PET-MAD-S 1.6 (machine-learned potential) predicts that orthorhombic calcium thallium aluminum sulfide (CaTlAlS4) (Cmcm) has a wavenumber of the lowest-lying optical phonon at the Brillouin zone centre (negative if imaginary) of 27.49 cm-1. DFT-PBEsol gives PbTiF6 (Fm-3m) (-3% uniaxial strain along [001]) a wavenumber of the lowest-lying optical phonon at the Brillouin zone centre (negative if imaginary) of -65.75 cm-1, an ε_∞ (isotropic average) of 2.550, a directionally averaged long-wavelength refractive index of 1.597 and a birefringence (n_e − n_o) of 0.000. r2SCAN+D3(BJ) gives triclinic ordered WSe1.25S0.25Te0.5 (P1) a wavenumber of the lowest-lying optical phonon at the Brillouin zone centre (negative if imaginary) of 88.33 cm-1. DFT-PBEsol gives trigonal Al3NPAs (P3m1) a wavenumber of the lowest-lying optical phonon at the Brillouin zone centre (negative if imaginary) of 47.42 cm-1. DFT-PBEsol predicts that hexagonal scandium aluminum boride (ScAl2B6) (P6/mmm) has a wavenumber of the lowest-lying optical phonon at the Brillouin zone centre (negative if imaginary) of 237.2 cm-1, a basal-plane resistivity due to electron-phonon scattering at room temperature of 19.94 μΩ cm, an e-ph resistivity at room temperature (I ∥ c) of 5.279 μΩ cm, a λ_ep of 0.381 and a mean free path of electrons at room temperature of 13.93 nm. DFT (LDA) gives Rb2NaIrCl6 (I4/m) a wavenumber of the lowest-lying optical phonon at the Brillouin zone centre (negative if imaginary) of 51.70 cm-1. DFT-HSE06 predicts that LaNi2B2C (I4/mmm) (on the lattice of LaIr2B2C) has a wavenumber of the lowest-lying optical phonon at the Brillouin zone centre (negative if imaginary) of 114.6 cm-1. DFT-r2SCAN gives SnGe3Si6 (Imm2) (-3% biaxial strain in the (100) plane) (remark: doubtful: differences from other cells or methods may come from unequal k-meshes, smearings or other settings) a wavenumber of the lowest-lying optical phonon at the Brillouin zone centre (negative if imaginary) of 56.53 cm-1. DFT-r2SCAN gives Cu3Au-type HfIr3 (strained +0.75% in shear between [001] and [110]) a wavenumber of the lowest-lying optical phonon at the Brillouin zone centre (negative if imaginary) of 130.3 cm-1. DFT-r2SCAN predicts that cubic cesium lithium molybdenum fluoride (Cs2LiMoF6) (Fm-3m) has a wavenumber of the lowest-lying optical phonon at the Brillouin zone centre (negative if imaginary) of 30.41 cm-1. DFT-r2SCAN predicts that tetragonal Rb2HgGeSe4 (I-42m) (under biaxial strain of -1.5% in the (100) plane, other dimensions fixed) has a wavenumber of the lowest-lying optical phonon at the Brillouin zone centre (negative if imaginary) of 32.95 cm-1, an ε_∞ (isotropic average) of 5.372 and a directionally averaged long-wavelength refractive index of 2.318. DFT-HSE06 predicts that rhombohedral potassium thallium lead bromide (KTlPb2Br6) (R3) has a wavenumber of the lowest-lying optical phonon at the Brillouin zone centre (negative if imaginary) of 32.38 cm-1. AM05 predicts that trigonal rubidium magnesium bismuth bromide (RbMgBiBr6) (P312) (using the CsMgBiBr6 cell parameters) (remark: doubtful: it relaxed to a cell whose proportions differ from the given one's by over 8%) has a wavenumber of the lowest-lying optical phonon at the Brillouin zone centre (negative if imaginary) of 21.07 cm-1. GFN1-xTB (tight binding) predicts that trigonal ordered Sn0.5Ge0.5 (P-3m1) (external pressure of 4 GPa) has a wavenumber of the lowest-lying optical phonon at the Brillouin zone centre (negative if imaginary) of -29.11 cm-1. DFT-HSE06 predicts that orthorhombic intermetallic Zr2Fe2Al (Immm) (+1.5% strain applied along the [100] axis) has a wavenumber of the lowest-lying optical phonon at the Brillouin zone centre (negative if imaginary) of 144.3 cm-1. GAM predicts that hexagonal potassium gallium silicide (KGaSi) (P-6m2) has a wavenumber of the lowest-lying optical phonon at the Brillouin zone centre (negative if imaginary) of 91.38 cm-1.